Computed values

crystal & space group & case & method & remark & result \\
\hline
ferroelectric LiTaO3 & R3c & Co on Ta's site & r2SCAN with HSE06 band edges & a further charge may be stable; this method missed its lab check & most positive thermodynamically stable charge state 4 e; lowest stable charge state q -3 e \\
ordered In$_{0.5}$Al$_{0.5}$P & P$\bar{4}$m2, #115 & tungsten interstitial defect (W$_{\mathrm{i}}$) & DD-RSH-CAM & a lower state may be missing; a charge may not be stable; this method missed its lab check & most positive thermodynamically stable charge state 3 e \\
rhombohedral Bi2Te3 & R-3m & Mg on Bi's site & DD-RSH-CAM & this method missed its lab check & most positive thermodynamically stable charge state 0.00 e; lowest stable charge state q -1 e \\
ordered AlSb$_{0.125}$As$_{0.875}$ & F$\bar{4}$3m, #216 & chlorine dopant on an antimony site (Cl$_{\mathrm{Sb}}$), chemically ordered alloy & r2SCAN with HSE06 band edges & a further charge may be stable & most positive thermodynamically stable charge state 2 e; lowest stable charge state q 0.00 e \\
ordered GeSe$_{0.75}$S$_{0.25}$ & P$\bar{1}$, #2 & manganese interstitial defect (Mn$_{\mathrm{i}}$), chemically ordered alloy & HSE & a lower state may be missing; a further charge may be stable; this method missed its lab check & most positive thermodynamically stable charge state 2 e; lowest stable charge state q 0.00 e \\
Ga3AlP4 & P-43m & La on Al's site, an ordered alloy & HSE & a charge may not be stable & most positive thermodynamically stable charge state 1 e; lowest stable charge state q 0.00 e \\
ordered Mg$_{0.25}$Zn$_{0.75}$Se & P$\bar{4}$3m, #215 & tantalum dopant on a magnesium site (Ta$_{\mathrm{Mg}}$), chemically ordered alloy & r2SCAN with HSE06 band edges & a further charge may be stable & most positive thermodynamically stable charge state 3 e; lowest stable charge state q 0.00 e \\
ferroelectric LiNbO3 & R3c & Re on Li's site & r2SCAN with HSE06 band edges & a further charge may be stable & most positive thermodynamically stable charge state 6 e; lowest stable charge state q 0.00 e \\